Computed values

| Compound | Space group | Case | Functional | Result |
|---|---|---|---|---|
| ZrGaAl2 | P4/mmm | - | hybrid DFT (HSE06) | compression modulus 106 GPa |
| ordered Sn₀.₅Ge₀.₅Se | #123 | - | PET-OMAD-S (machine-learned potential) | mean atomic volume 24 Å^3/atom |
| Sn3Ge12Pb | P3m1 | -1% uniaxial strain along [11-20] | optPBE-vdW | mean atomic volume 27 Å^3/atom |
| Ti₂TaAl₃ | #65 | -3.6% uniaxial strain along [100] | SOGGA11 | R at 589 nm 51.33 %; index of refraction at 589 nm 3.106; extinction coefficient at 589 nm 2.944; index of refraction at 193 nm 1.440; extinction coefficient at 193 nm 2.904 |